{"compound": "KMgPu2Cl8", "space_group": "P2/m", "method": "HSE06", "calculated band gap [eV]": 0.10}
{"compound": "rhombohedral AlF3", "lab value": "band gap 11.0 eV (approximate value)", "method": "GW (G0W0 from r²SCAN)", "calculated band gap [eV]": 13.74}
{"compound": "BaCe2MnN4", "space_group": "Cmcm", "method": "r2SCAN", "calculated band gap [eV]": 0.29}
{"compound": "AgVTeO6", "space_group": "P-31c", "method": "HSE06", "calculated band gap [eV]": 1.10}
{"compound": "Bi4V2O11", "space_group": "P-1", "method": "HSE06", "calculated band gap [eV]": 3.30}
{"compound": "Cs2AgPuCl6", "space_group": "Fm-3m", "method": "HSE06", "calculated band gap [eV]": 3.14}
{"compound": "Rb2Ce2PaSe6", "space_group": "C2/m", "method": "HSE06", "calculated band gap [eV]": 2.25}
{"compound": "TlLa5Se8", "space_group": "I-4", "method": "r²SCAN+rVV10", "calculated band gap [eV]": 1.53}
{"compound": "Y2ScGaC", "space_group": "P4/mmm", "method": "r2SCAN", "calculated band gap [eV]": 0.00}
{"compound": "SrMg2WN4", "space_group": "Pmn21", "method": "HSE06", "calculated band gap [eV]": 3.89}
{"compound": "Sr2Pt7O18", "space_group": "P-1", "method": "HSE06", "calculated band gap [eV]": 0.64}
{"compound": "NaV4O10", "space_group": "P-1", "method": "HSE06", "calculated band gap [eV]": 1.85}
{"compound": "RaTe2O6", "space_group": "Cmcm", "method": "HSE06", "calculated band gap [eV]": 3.31}
{"compound": "V13Ga3", "space_group": "Amm2", "method": "r2SCAN", "calculated band gap [eV]": 0.00}
{"compound": "HgAuUTe3", "space_group": "Cmcm", "method": "HSE06", "calculated band gap [eV]": 0.00}
{"compound": "SrPdCr2O8", "space_group": "P-3", "method": "HSE06", "calculated band gap [eV]": 2.49}